{"formula": "bare, unpassivated (10-10) GaN", "case": "Cl atom (bonded to Hf, and to Ga of the surface; one of 4 alike) of intact adsorbed HfCl4, coverage = 1.01/nm2", "xc": "r2SCAN ΔSCF on r2SCAN+rVV10 geometries", "remark": "its lab check passed, but had no case like this", "Cl 2p3/2 binding energy (referenced to the vacuum level of the adsorbate-free surface, calibrated to one measured line) [eV]": 204.18}
{"formula": "V_N near the Al2O3/Al0.25Ga0.75N(0001) interface", "case": "1.5 Å from the Al2O3/Ga-face Al0.25Ga0.75N(0001) interface (interface 1), on the Al0.25Ga0.75N side", "xc": "DFT-HSE06", "remark": "one site in one model; a metastable level; the defect moves or rebonds away from this site; includes a wider rearrangement of the stack; a lower state of another sort isn't counted; an unsure charge correction; this method missed its lab check", "+3/+2 trap level above the Al0.25Ga0.75N valence band edge [eV]": 2.21}